First-principles data

compound & space group & method & superconducting transition temperature from anisotropic Eliashberg theory with the r2SCAN functional [K] & measured \\
\hline
TiSiS & P4/nmm & anisotropic Eliashberg theory in r²SCAN & 0.0 & - \\
TiAl3-type Pd3In & - & anisotropic Eliashberg theory in r²SCAN & 0.0 & - \\
TiNb2 & C2/m & anisotropic Eliashberg theory in r²SCAN & 13.5 & TiNb2 (Im-3m): superconducting temperature 9.3 K \\
Hf3Mo2ReGe3 & Amm2 & anisotropic Eliashberg theory in r²SCAN & 10.7 & - \\
Lu4Se3S & R-3m & anisotropic Eliashberg theory in r²SCAN & 2.1 & - \\
ZrTiAs & I4/mmm & anisotropic Eliashberg theory in r²SCAN & 0.0 & - \\
YScS2 & R-3m & anisotropic Eliashberg theory in r²SCAN & 6.4 & - \\
Mg2IrH3 & Fmmm & anisotropic Eliashberg theory in r²SCAN & 0.0 & - \\
Na2PdH3 & Immm & anisotropic Eliashberg theory in r²SCAN & 3.3 & - \\
SnP3 & R-3m & anisotropic Eliashberg theory in r²SCAN & 0.2 & - \\
SrAl4 & I4/mmm & anisotropic Eliashberg theory in r²SCAN & 0.1 & - \\
Sr2Rh5B4 & Fmmm & anisotropic Eliashberg theory in r²SCAN & 8.7 & - \\
Li4CuBeSi2 & P-6m2 & anisotropic Eliashberg theory in r²SCAN & 1.2 & - \\
Tl5Se4 & P-3m1 & anisotropic Eliashberg theory in r²SCAN & 0.8 & - \\
LiSr2PdH6 & P4/mmm & anisotropic Eliashberg theory in r²SCAN & 12.0 & - \\
LiSnSe2 & I41/amd & anisotropic Eliashberg theory in r²SCAN & 3.8 & - \\